Crystal & Symmetry & Theory & Calculated energy gap [eV] \\
\hline
ScAcAgKSe4 & P2/m & DFT-HSE06 & 2.21 \\